{"formula": "orthorhombic ordered Al0.5In0.5B2", "sg": "Pmma", "case": "2 + 2 superlattice", "xc": "PBEsol", "mean distance from In to its 12 nearest neighbours [Å]": 2.556}